Computed values

Q: What does DFT-HSE06 give for C on Si's site near the interface of nitrided SiO2 on the polar faces of 4H-SiC (0.7 Å into the 4H-SiC from interface 1, the Si face, (0001), of 4H-SiC against nitrided SiO2, at a site bonded to 3 C + 1 N) (remark: one site in one model; this method missed its lab check; includes rebonding)?
A: The vertical (+1 → 0) level relative to the valence band maximum of 4H-SiC is 1.64 eV, the lattice relaxation energy following the vertical +1 → 0 transition is 1.28 eV and the ΔQ (+1/0) is 4.1 amu^½ Å.